HSEsol predicts that RbKNaSb (F-43m) has a net magnetic moment μ of 0.0 μB/atom.

r2SCAN meta-GGA predicts that AlC3Ta2Ti2 (P6_3/mmc, No. 194) has a volume per atom of 13 Å3/atom.